{"compound": "vacancy-compensated Sc-doped HfO₂ (monoclinic, P21/c) with 6.25% Sc on cation sites and 1.56% vacancies on O sites", "system": "clamped to the polar phase's (001) plane at 0% biaxial strain, in its own lowest orientation, one quasi-random Hf30Sc2O63 cell", "method": "r²SCAN+rVV10", "lattice parameter β of the monoclinic cell [degrees]": 98.7, "cell volume per cation [Å^3]": 34.02, "average in-plane stress (positive = tensile, negative = compressive) [GPa]": -0.9}